Computed values

Cd4HgS2Se3 (#8) | DFT-r2SCAN | energy of formation -0.7 eV/atom
FMnSe (#156), two-dimensional crystal, layer number N = 1 | r²SCAN+rVV10 | energy of formation -1.5 eV/atom
InMg3Rh3 (#166) | DFT-PBEsol | energy of formation -0.4 eV/atom
Ag2BaGaGe (#129) | r²SCAN-L (remark: doubtful: it includes the strain energy of another functional's geometry) | energy of formation -0.3 eV/atom